Computed values

When substitutional Zr on the W site (15-fold site) in monoclinic W5Si3 (space group C2/c) (1/20 substitution) is calculated with DFT-r2SCAN, the lattice constant b is 9.652 Å, the lattice constant c is 4.964 Å, the mean distance from the doped site to its 15 nearest neighbours is 2.919 Å and the change in volume per atom is 1.252 %.
We ran HSE12 on the (010) surface plane of monoclinic Zn2Mg2S3Te (space group Cm) (slab thickness = 8.0 Å) and found that its theoretical band gap is 3.85 eV.
When a slab cut parallel to the (001) plane of Al2Ni2Co (thickness ≈ 7 Å, indices referred to the ordered cell, Pt substituted for the outermost Ni) is calculated with BLYP, the density of states within about 0.2 eV of the Fermi level is 0.342 states/eV per atom.
When tetragonal Sn4NbTa (space group I422) is calculated with DFT (LDA), the density of states within about 0.4 eV of the Fermi level is 0.602 states/eV per atom.
When an ultrathin sheet of monoclinic BiSbSe2Te (space group P2_1/m) (1 ML) is calculated with DFT (LDA), the cleavage energy is 0.29 J/m².
We ran DFT-PBEsol on substitutional F on the O site (site 3 of 6) in monoclinic V3BaO8 (space group P2_1/m) (1/32 substitution) and found that its net spin moment of the cell is 3 μB and its largest spin moment on one atom is 0.565 μB.
When the (100) surface plane of orthorhombic CoPSe (space group Pca2_1) (slab thickness = 11.0 Å) is calculated with DFT-r2SCAN, the electron affinity is 4.88 eV.
When the (100) surface plane of tetragonal CoLaPO (space group P4/nmm) (slab thickness = 3.9 Å) is calculated with DFT-PBEsol, the surface energy is 1.10 J/m².
When the (110) surface plane of NbO-type WN (slab thickness = 9.6 Å) is calculated with DFT-PBEsol, the surface energy is 3.69 J/m².
We ran DFT-HSE06 on orthorhombic HgCd3SSe3 (space group Amm2) and found that its mean electron effective mass is 0.09 electron masses.
When Se substituting for Te (next to 2 In, 1 La and 3 Sr) in Sr2LaInTe4 (space group P2/m) (1 in 16) is calculated with DFT-HSE06, the theoretical widest gap near the Fermi level is 0.512 eV and the theoretical gap between filled and empty levels is 0.512 eV.
When substitutional Cu on the Pd site (site 3 of 3) in orthorhombic Pd5PtGeSi2 (space group Amm2) (1/20 substitution) is calculated with DFT-r2SCAN, the density of states within about 0.4 eV of the Fermi level is 0.177 states/eV per atom.
We ran HISS on the (10-10) surface plane of trigonal Ni4Sr2GeSi (space group P-3m1) (slab thickness = 7.0 Å) and found that its work function is 2.97 eV.
When the (110) surface of La2OSe2 (space group Cmc21) (12.0 Å film) is calculated with SevenNet-0 (machine-learned potential), the surface energy is 0.71 J/m².
When Al substituting for Zn in La2Rh4ZnGa3 (space group P-4m2) (1 in 4) is calculated with DFT-PBEsol, the substitution energy is -0.79 eV.
When the (10-10) surface plane of rhombohedral BiSn3Te4 (space group R-3m) (slab thickness = 5.3 Å) is calculated with DFT-HSE06, the density of states within about 0.2 eV of the Fermi level is 0.227 states/eV per atom.